r2SCAN meta-GGA gives La₅PdAg₄ (#123) a shortest La–Pd distance of 3.19 angstrom and a shortest La–Ag distance of 3.28 angstrom.
r²SCAN+rVV10 gives CmBr₃·6H₂O (#13) a shortest O–H distance of 0.97 angstrom, a shortest H–Br distance of 2.26 angstrom and a dNN(Cm–O) of 2.41 angstrom.
r2SCAN meta-GGA gives CaPd₂SbH (#63) a shortest Pd–H distance of 1.76 angstrom, a shortest Pd–Sb distance of 2.65 angstrom and a shortest Ca–H distance of 2.83 angstrom.
r2SCAN meta-GGA gives Pt2CuSn (I4/mmm) a shortest Pt–Cu distance of 2.78 angstrom and a shortest Pt–Sn distance of 2.78 angstrom.
r2SCAN meta-GGA predicts that SrCaSiS₄ (#11) has a shortest Si–S distance of 2.10 angstrom, a shortest Ca–S distance of 2.84 angstrom and a shortest Sr–S distance of 3.00 angstrom.
r2SCAN meta-GGA gives Ti2Cr3Fe (R-3m) a NN Cr–Cr separation of 2.39 angstrom, a shortest Cr–Fe distance of 2.45 angstrom and a shortest Ti–Fe distance of 2.80 angstrom.
r²SCAN+rVV10 gives La₆NiBi₂ (#189) a shortest La–Ni distance of 2.94 angstrom and a shortest La–Bi distance of 3.40 angstrom.
r²SCAN+rVV10 gives Na3Ba2US6 (C2/m) a shortest U–S distance of 2.62 angstrom, a shortest Na–S distance of 2.84 angstrom and a shortest Ba–S distance of 3.08 angstrom.
r2SCAN meta-GGA gives Y₆BiAs₂P₃ (#12) a shortest Y–P distance of 2.79 angstrom, a shortest Y–As distance of 2.91 angstrom and a shortest Y–Bi distance of 3.04 angstrom.
r²SCAN+rVV10 gives CaAg₂HgBr₆ (#146) a shortest Ag–Br distance of 2.77 angstrom, a shortest Hg–Br distance of 2.77 angstrom and a shortest Ca–Br distance of 2.86 angstrom.
r2SCAN meta-GGA gives TiV₂Mo (#123) a shortest V–Mo distance of 2.63 angstrom and a shortest Ti–V distance of 2.75 angstrom.
r2SCAN meta-GGA predicts that CuRhS₂ (#160) has a shortest Cu–S distance of 2.17 angstrom and a shortest Rh–S distance of 2.34 angstrom.
r2SCAN meta-GGA gives Dy2AuAl6Si4 (R-3m) a shortest Al–Si distance of 2.50 angstrom, a shortest Au–Al distance of 2.55 angstrom and a shortest Dy–Si distance of 2.95 angstrom.
r²SCAN+rVV10 gives Tl2USnS4 (P2/m) a shortest U–S distance of 2.66 angstrom, a shortest Sn–S distance of 2.86 angstrom and a shortest Tl–S distance of 3.15 angstrom.
r²SCAN+rVV10 predicts that C₁₀H₁₂AgF₄N₂NbO₃ (#67) has a shortest Nb–F distance of 1.93 angstrom and a shortest Ag–N distance of 2.12 angstrom.
r²SCAN+U predicts that CoSn(PO4)2 (P21/m) has a shortest P–O distance of 1.49 angstrom, a shortest Co–O distance of 1.99 angstrom and a shortest Sn–O distance of 2.00 angstrom.
r2SCAN meta-GGA predicts that Y3Cu2Al (P4/mmm) has a shortest Y–Cu distance of 2.98 angstrom and a shortest Y–Al distance of 3.12 angstrom.
r2SCAN meta-GGA predicts that Pd₇Sb₃ (#12) has a shortest Pd–Sb distance of 2.63 angstrom.
r²SCAN+rVV10 gives C₁₃H₉N₅O₂ (#2) a shortest C–H distance of 1.08 angstrom, a shortest O–N distance of 1.23 angstrom, a NN N–N separation of 1.30 angstrom and a shortest C–N distance of 1.33 angstrom.
r²SCAN+rVV10 gives Cs₃NaTh₂Te₆ (#12) a shortest Th–Te distance of 2.97 angstrom, a shortest Na–Te distance of 3.27 angstrom and a shortest Cs–Te distance of 3.75 angstrom.
r²SCAN+rVV10 predicts that AgGeCl₃ (#161) has a shortest Ge–Cl distance of 2.40 angstrom and a shortest Ag–Cl distance of 2.61 angstrom.
r2SCAN meta-GGA predicts that La₅In (#65) has a NN La–La separation of 3.55 angstrom and a shortest La–In distance of 3.56 angstrom.
r2SCAN meta-GGA predicts that Zr₁₀CrSb₅ (#97) has a shortest Cr–Sb distance of 2.80 angstrom, a NN Zr–Zr separation of 2.80 angstrom, a shortest Zr–Cr distance of 2.91 angstrom and a shortest Zr–Sb distance of 2.93 angstrom.
r2SCAN meta-GGA predicts that C15b ZrCu₅ has a NN Cu–Cu separation of 2.40 angstrom and a shortest Zr–Cu distance of 2.83 angstrom.